Compound & Space group & System & Method & Remark & Result \\
\hline
Hf4C & Pm-3m, no. 221 & - & BEEF-vdW & - & volume 19.0 Å³ per atom \\
BiPt2CaSb & P21/m, no. 11 & - & r²SCAN & - & mean distance from Ca to its 17 nearest neighbours 3.604 Å \\
Pt2Ir2W & P4/n, no. 85 & superlattice period 2 + 2 & PET-OMat-S (machine-learned potential) & - & volume 15.2 Å³ per atom \\
GaAlPt2Mg2 & P-3m1, no. 164 & superlattice period 2 + 2 & revTPSS & - & calculated band gap 0.00 eV \\
TiGeO4 & P21 & 4 + 4 superlattice & HSE06 & - & volume 18.8 Å³ per atom \\
Co2Ru2MoNb & P-6m2, no. 187 & superlattice period 1 + 1 & RPA@r2SCAN & - & formation energy -0.09 eV per atom \\
Cr2Mo & Fd-3m, no. 227 & - & optPBE-vdW & - & density of states within about 0.4 eV of the Fermi level 1.387 states/eV per atom \\
Ca2SiGeO6 & R-3m, no. 166 & superlattice period 2 + 2 & rigid-ion Morse (force field) & - & volume 10.1 Å³ per atom \\
Zr2Hf2C3S & Cmm2, no. 35 & superlattice period 2 + 2 & r²SCAN & - & density of states within about 0.4 eV of the Fermi level 0.235 states/eV per atom \\
SnGeO4 & Cmmm, no. 65 & - & PBEsol & - & formation energy -1.74 eV per atom \\
SnCdCuAgSe4 & I-4, no. 82 & - & MACE-MPA-0 (machine-learned potential) & - & formation energy -0.36 eV per atom \\
Sc4CuAuZnAl & R3m & 1 + 1 superlattice & PBEsol & - & density of states within about 0.4 eV of the Fermi level 0.852 states/eV per atom \\
MoCrP2 & P-3m1, no. 164 & superlattice period 3 + 3 & PBEsol & - & volume 13.1 Å³ per atom \\
SrPbBr & R-3m & - & SevenNet-l3i5 (machine-learned potential) & - & formation energy -1.26 eV per atom \\
Hg2CuBS4 & I-4, no. 82 & - & r2SCAN+D3(BJ) & doubtful: it includes the strain energy of another functional's geometry & formation energy -0.39 eV per atom \\
Rb3Cs3TeSe5 & P31m, no. 157 & superlattice period 1 + 1 & PBEsol & - & formation energy -0.91 eV per atom \\
Ru3V & Pm-3m, no. 221 & - & MACE-MPA-0 (machine-learned potential) & - & formation energy -0.07 eV per atom \\
Mo2Ta & Fd-3m, no. 227 & - & HSE06 & - & calculated band gap 0.00 eV \\
PtCoMg4Ba2 & Amm2, no. 38 & superlattice period 1 + 1 & LDA (VWN) & - & density of states within about 0.4 eV of the Fermi level 0.782 states/eV per atom; largest spin moment on one atom 0.001 μB \\
Ca2Pd4SnGeSi2 & P4mm & 2 + 2 superlattice & r²SCAN & - & density 6.600 g/cm³; mean distance to the nearest neighbour 2.610 Å; lattice constant a 4.308 Å; lattice constant c 20.43 Å; mean distance from Ge to its 5 nearest neighbours 2.516 Å; mean distance from Sn to its 5 nearest neighbours 2.659 Å \\
Pd2CaSiP & I4mm, no. 107 & - & PBEsol & - & formation energy -0.91 eV per atom \\
Fe3MnZr2Hf2 & P4/mmm, no. 123 & superlattice period 4 + 4 & PBEsol & - & formation energy -0.25 eV per atom \\
TiZrNi2 & Pm, no. 6 & superlattice period 1 + 1 & r²SCAN & - & density of states within about 0.4 eV of the Fermi level 0.718 states/eV per atom \\
FeCl2 & - & atomically thin sheet & r²SCAN & - & work function 5.42 eV \\
Eu2HFCl2 & P-4m2 & 1 + 1 superlattice & r²SCAN & - & net magnetic moment 2.33 μB per atom \\
AlNiCoTa & P3m1, no. 156 & superlattice period 3 + 3 & PBEsol & - & density of states within about 0.4 eV of the Fermi level 0.643 states/eV per atom; spin polarisation near the Fermi level -3.18 %; shear modulus (Hill average) 74.56 GPa; Young's modulus (Hill average) 200.3 GPa; largest spin moment on one atom 0.907 μB; Poisson's ratio (Hill average) 0.343 \\
Al4Co2Mn & P4/mmm, no. 123 & - & PBEsol & not the ground state & volume 12.9 Å³ per atom \\
NiFeRh2Zr8 & P422, no. 89 & superlattice period 1 + 1 & PBEsol & - & density of states within about 0.4 eV of the Fermi level 1.278 states/eV per atom \\
In4Sr3BaAs2P2 & I4mm, no. 107 & superlattice period 1 + 1 & HISS & - & density of states within about 0.4 eV of the Fermi level 0.174 states/eV per atom \\
Ba2Sr2SbBiO & I4mm, no. 107 & superlattice period 1 + 1 & r²SCAN & - & calculated band gap 0.95 eV \\
PdNiCo4Zr4 & Pmmm, no. 47 & superlattice period 1 + 1 & LDA & - & calculated band gap 0.00 eV \\
Sc2SiSe & Cmcm, no. 63 & - & HSE06 & - & calculated band gap 0.00 eV \\